DFT results

Compound & Space group & Functional & Result \\
\hline
NiSiAsO & P4/nmm, #129 & r²SCAN & O quadrupolar coupling magnitude 0.103 MHz; highest NQR transition frequency for O 0.031 MHz \\
Mg3AsN & P4/mbm & r²SCAN & N quadrupolar coupling magnitude 0.020 MHz; highest NQR transition frequency for N 0.015 MHz \\
NaTb(SO4)2·H2O & P3121, #152 & r²SCAN & H quadrupolar coupling magnitude 0.289 MHz; highest NQR transition frequency for H 0.225 MHz; electric field gradient V_zz at S -0.41 ×10²¹ V/m²; EFG asymmetry parameter η at the S site 0.80; S quadrupolar coupling magnitude 0.688 MHz; highest NQR transition frequency for S 0.379 MHz \\
Ba7AuBi2O2 & I4/mmm, #139 & r²SCAN+rVV10 & O quadrupolar coupling magnitude 1.52 MHz; highest NQR transition frequency for O 0.457 MHz \\
Zn3InGaO6 & R3m, #160 & r²SCAN & Ga quadrupolar coupling magnitude 19.6 MHz; highest NQR transition frequency for Ga 9.82 MHz \\
NiGeTe & P21/c, #14 & r²SCAN & Ge quadrupolar coupling magnitude 52.6 MHz; highest NQR transition frequency for Ge 8.58 MHz; electric field gradient V_zz at Te -6.85 ×10²¹ V/m²; EFG asymmetry parameter η at the Te site 0.91 \\
K2MgNp2Se6 & C2/m & r²SCAN+rVV10 & Mg quadrupolar coupling magnitude 1.43 MHz; highest NQR transition frequency for Mg 0.426 MHz \\
MoPd6Cu & P4/mmm, #123 & r²SCAN & Cu quadrupolar coupling magnitude 5.04 MHz; highest NQR transition frequency for Cu 2.52 MHz \\
V4InGeC2 & P-6m2, #187 & r²SCAN & Ge quadrupolar coupling magnitude 82.8 MHz; highest NQR transition frequency for Ge 13.8 MHz; electric field gradient V_zz at C 0.07 ×10²¹ V/m²; EFG asymmetry parameter η at the C site 0.00 \\
TaNbNiPt & P4mm & r²SCAN & Nb quadrupolar coupling magnitude 16.3 MHz; highest NQR transition frequency for Nb 2.72 MHz; electric field gradient V_zz at Ni -3.07 ×10²¹ V/m²; EFG asymmetry parameter η at the Ni site 0.00; Ni quadrupolar coupling magnitude 12.0 MHz; highest NQR transition frequency for Ni 6.02 MHz \\
CaNiIn & C2/m & r²SCAN & Ni quadrupolar coupling magnitude 12.5 MHz; highest NQR transition frequency for Ni 6.24 MHz; electric field gradient V_zz at In 9.67 ×10²¹ V/m²; EFG asymmetry parameter η at the In site 0.06; In quadrupolar coupling magnitude 180 MHz; highest NQR transition frequency for In 30.1 MHz \\
RbNa2MnI6 & P1, #1 & r²SCAN+U+rVV10 & Mn quadrupolar coupling magnitude 9.75 MHz; highest NQR transition frequency for Mn 2.67 MHz \\